{"compound": "TiMnFePt", "space_group": "No. 216", "method": "PET-OMat-S (machine-learned potential)", "B_0 [GPa]": 154}
{"compound": "MgScGa", "space_group": "No. 189", "method": "DFT (PBEsol)", "B_0 [GPa]": 70}
{"compound": "MgCu2In2S5", "space_group": "No. 8", "method": "PET-MAD-S 1.6 (machine-learned potential)", "B_0 [GPa]": 67}
{"compound": "PbSn2HgTe4", "space_group": "No. 10", "method": "DFT (PBEsol)", "B_0 [GPa]": 47}
{"compound": "Fe2Pd6Au", "space_group": "Fmmm", "method": "EAM (force field)", "B_0 [GPa]": 188}
{"compound": "Zr3Rh2PdAl3", "space_group": "P-62m", "method": "SevenNet-l3i5 (machine-learned potential)", "B_0 [GPa]": 137}
{"compound": "Pb4SeTe2S", "space_group": "Cmmm", "method": "GFN1-xTB (tight binding)", "B_0 [GPa]": 98}
{"compound": "Yb2NbAsO8", "space_group": "No. 119", "method": "DFT (PBEsol)", "B_0 [GPa]": 149}
{"compound": "Zr3RuFe2", "space_group": "No. 123", "method": "DFT (PBEsol)", "B_0 [GPa]": 179}
{"compound": "Nb3AgHg", "space_group": "No. 42", "method": "r2SCAN meta-GGA", "B_0 [GPa]": 144}
{"compound": "SrPd2Sb", "space_group": "No. 62", "method": "PET-MAD-S 1.6 (machine-learned potential)", "B_0 [GPa]": 82}
{"compound": "AuTe2Br", "space_group": "No. 1", "method": "r2SCAN+D3(BJ)", "B_0 [GPa]": 36}
{"compound": "NaCd2InS4", "space_group": "No. 8", "method": "r2SCAN meta-GGA", "B_0 [GPa]": 48}
{"compound": "Cs2BiF6", "space_group": "No. 164", "method": "PET-MAD-S 1.6 (machine-learned potential)", "B_0 [GPa]": 22}
{"compound": "TiZr3Pd2", "space_group": "No. 99", "method": "PET-OMAD-S (machine-learned potential)", "B_0 [GPa]": 126}
{"compound": "Sr2Au2PAs", "space_group": "No. 187", "method": "MACE-MPA-0 (machine-learned potential)", "B_0 [GPa]": 56}
{"compound": "Hf4Ta4Mn7Ru", "space_group": "No. 215", "method": "SevenNet-l3i5 (machine-learned potential)", "B_0 [GPa]": 172}
{"compound": "YZr4Ru5", "space_group": "No. 123", "method": "MACE-MPA-0 (machine-learned potential)", "B_0 [GPa]": 168}
{"compound": "Ca2Rh2Sb", "space_group": "C2/c", "method": "DFT (PBEsol)", "B_0 [GPa]": 80}
{"compound": "SrMgPd4Sn2", "space_group": "No. 166", "method": "MACE-MPA-0 (machine-learned potential)", "B_0 [GPa]": 58}
{"compound": "CdSnTe2", "space_group": "No. 123", "method": "r2SCAN meta-GGA", "B_0 [GPa]": 49}
{"compound": "Hf4SbAsP2", "space_group": "No. 187", "method": "PET-OMAD-S (machine-learned potential)", "B_0 [GPa]": 131}
{"compound": "Ba4Hg2As3P", "space_group": "No. 8", "method": "MACE-MPA-0 (machine-learned potential)", "B_0 [GPa]": 33}
{"compound": "Sr2MnPt3Si4", "space_group": "No. 115", "method": "HSE06 hybrid DFT", "remark": "doubtful", "B_0 [GPa]": 110}
{"compound": "Ca2Pd3Si", "space_group": "R-3m", "method": "DFT (PBEsol)", "B_0 [GPa]": 108}
{"compound": "MgZn3Se3Te", "space_group": "No. 156", "method": "PET-OMAD-S (machine-learned potential)", "B_0 [GPa]": 54}
{"compound": "CuAgGa4As2Te4", "space_group": "No. 21", "method": "optPBE-vdW", "B_0 [GPa]": 47}
{"compound": "silicon carbide", "space_group": "No. 136", "method": "GFN1-xTB (tight binding)", "B_0 [GPa]": 194, "measured": "SiC (phase not stated): bulk modulus 210 GPa (polycrystal, 298 K)"}
{"compound": "Ba2ZrTaO6", "space_group": "No. 225", "method": "HSE06 hybrid DFT", "B_0 [GPa]": 179}
{"compound": "AuCuSnBi", "space_group": "P3m1", "method": "PET-MAD-S 1.6 (machine-learned potential)", "B_0 [GPa]": 82}
{"compound": "Sr2Ni4Mg5Zn", "space_group": "Cmmm", "method": "PET-OMat-S (machine-learned potential)", "B_0 [GPa]": 51}
{"compound": "BaSrLaFeO6", "space_group": "No. 216", "method": "MACE-MPA-0 (machine-learned potential)", "remark": "not the ground state", "B_0 [GPa]": 110}